formula & symmetry & method & remark & net moment [μB per atom] \\
\hline
rhombohedral Li$_{7}$NbO$_{6}$ & R3, No. 146 & r²SCAN & - & 0.00 \\
tetragonal TiTcO$_{4}$ & I4$_{1}$md, No. 109 & r²SCAN & - & 0.00 \\
RbVF4 & P4/mmm & r²SCAN+U & - & 0.00 \\
chalcopyrite TlAgTe$_{2}$ & - & HSE & - & 0.00 \\
Y2MnFeO6 & P21/c & r²SCAN & - & 0.00 \\
rhombohedral Li$_{4}$SrCa$_{5}$ & R$\bar{3}$m, No. 166 & PBE+D3 & - & 0.00 \\
Fe(BF4)F & C2/c & r²SCAN+U & - & 0.00 \\
hexagonal Zr$_{3}$Ti$_{2}$Bi$_{3}$ & P6$_{3}$/mcm, No. 193 & r²SCAN & - & 0.14 \\
orthorhombic LiSr$_{2}$AuP$_{2}$ & Pmma, No. 51 & r²SCAN+rVV10 & - & 0.00 \\
monoclinic BaCa(CO$_{3}$)$_{2}$ & C2, No. 5 & r²SCAN & - & 0.00 \\
tetragonal CrGeO$_{4}$ & I4$_{1}$md, No. 109 & r²SCAN+rVV10 & - & 0.33 \\
orthorhombic Gd$_{3}$GaO$_{6}$ & Cmc2$_{1}$, No. 36 & GGA-PBE & - & 0.00 \\
AgReO4 & I41/amd & r²SCAN & - & 0.00 \\
orthorhombic Mn$_{7}$O$_{6}$F$_{2}$ & Imm2, No. 44 & r²SCAN+U & - & 0.33 \\
rhombohedral Li$_{2}$Cd(CO$_{3}$)$_{2}$ & R$\bar{3}$, No. 148 & r²SCAN+D4 & - & 0.00 \\
hexagonal Ca & P6/mmm, No. 191 & r²SCAN & - & 0.00 \\
hexagonal UZr$_{2}$ & P$\bar{6}$m2, No. 187 & r²SCAN & - & 0.78 \\
triclinic C$_{3}$H$_{2}$N$_{2}$Cl$_{12}$ & P1, No. 1 & r²SCAN+D4 & - & 0.00 \\
orthorhombic PbLuCuSe$_{3}$ & Cmcm, No. 63 & HSE & - & 0.00 \\
K2Ni2Te2F & I4/mmm & r²SCAN+rVV10 & the magnetic order is undecided & 0.00 \\
WO3 & P21/c & r²SCAN & - & 0.00 \\
orthorhombic TiTaN$_{3}$ & Cmcm, No. 63 & r²SCAN & - & 0.00 \\
tetragonal SrIr$_{2}$B$_{2}$ & I4/mmm, No. 139 & GGA-PBE & - & 0.00 \\
orthorhombic MgPtAu$_{4}$ & Cmmm, No. 65 & r²SCAN & - & 0.00 \\
monoclinic nickel(III) phosphate & C2/c & r²SCAN & - & 0.17 \\
Sr3GeO5 & I4cm & r²SCAN & - & 0.00 \\
orthorhombic Ag$_{3}$I$_{2}$Br & Pmmm, No. 47 & r²SCAN+rVV10 & - & 0.00 \\
orthorhombic Ta$_{3}$MoB$_{4}$ & Pmm2, No. 25 & r²SCAN & - & 0.00 \\
BaSr2WO6 & R3 & PBE0 & - & 0.00 \\
hexagonal NaCdAs & P6$_{3}$/mmc, No. 194 & r²SCAN+rVV10 & - & 0.00 \\
Li3Ir2Si6 & P3m1 & r²SCAN & - & 0.00 \\
monoclinic Na$_{2}$ZrSe$_{3}$ & C2/m, No. 12 & r²SCAN+rVV10 & - & 0.00 \\